Computed values

Formula	Space group	System	Theory	Remark	Surface energy σ [J/m2]
monoclinic Zn3MgS4(010)	Cm	d_slab = 5.8 Å	HSE06 hybrid DFT	-	0.5
orthorhombic Al6Cu5Rh(010)	Cmmm	d_slab = 6.3 Å	PET-OMat-S (machine-learned potential)	-	1.0
orthorhombic AlNiW(100)	Cmmm	d_slab = 8.1 Å	DFT (PBEsol)	-	2.5
hexagonal NaBC(11-20)	P6_3/mmc	d_slab = 4.2 Å	r2SCAN meta-GGA	-	1.8
rhombohedral CsBr3(11-20)	R-3m	d_slab = 16.0 Å	DFT-LDA	doubtful: it includes the strain energy of another functional's geometry	0.1
wurtzite MnTe	P63mc	(11-20) surface, 8.9 Å film	r2SCAN meta-GGA	not the ground state; doubtful: it includes the strain energy of another functional's geometry	0.4
trigonal RhLiRb2Br6(10-10)	P-3m1	d_slab = 6.3 Å	r2SCAN+rVV10	-	0.2
tetragonal ZnRuBaP(100)	P4/nmm	d_slab = 5.9 Å	HSE06 hybrid DFT	doubtful: it includes the strain energy of another functional's geometry	1.0
LaPtPdIn	P-6m2	(11-20) surface, 4.6 Å film	optB88-vdW	doubtful: it includes the strain energy of another functional's geometry	1.1
tetragonal Cu2BeI4(101)	I-42m	d_slab = 5.3 Å	DFT (PBEsol)	-	0.1
tetragonal BiAu2Mg(110)	P4/mmm	d_slab = 9.7 Å	PET-OMat-S (machine-learned potential)	-	0.5
tetragonal AlRu4Ti3(100)	I4/mmm	d_slab = 8.6 Å	HSE06 hybrid DFT	doubtful: it includes the strain energy of another functional's geometry	2.9
hexagonal Nb4B2SnS(11-20)	P-6m2	d_slab = 6.6 Å	r2SCAN+SOC	doubtful: it includes the strain energy of another functional's geometry	2.5
tetragonal RuV7(100)	I4/mmm	d_slab = 10.5 Å	DFT (PBEsol)	-	2.9
rhombohedral NiCo5Ru(11-20)	R3m	d_slab = 3.8 Å	DFT (PBEsol)	-	2.9
orthorhombic GeSiCSn(100)	Pmm2	d_slab = 5.4 Å	DFT (PBEsol)	-	0.9
AgSn4Se5	I4/m	(110) surface, 13.0 Å film	PET-OMAD-S (machine-learned potential)	-	0.4
hexagonal Al3AuPt2Zr3(10-10)	P-62m	d_slab = 17.7 Å	HSE12s	doubtful: it includes the strain energy of another functional's geometry	2.2
tetragonal Ga4Ir5Ru(110)	P4/mmm	d_slab = 8.0 Å	DFT (PBEsol)	-	2.0
tetragonal Ni4CaSi6(001)	I-42m	d_slab = 8.4 Å	r2SCAN meta-GGA	-	1.1
Sr5Se4Te	I4/m	(001) surface, 9.4 Å film	HSEsol	doubtful: it includes the strain energy of another functional's geometry	0.4
cubic AlWNbTi(110)	F-43m	d_slab = 9.0 Å	DFT-LDA	doubtful: it includes the strain energy of another functional's geometry	2.5
tetragonal PdPtFeV(100)	I-4m2	d_slab = 3.8 Å	r2SCAN+rVV10	doubtful: it includes the strain energy of another functional's geometry	2.7
triclinic MoNb2Ti4(001)	P-1	d_slab = 18.1 Å	BLYP	doubtful: it includes the strain energy of another functional's geometry	1.8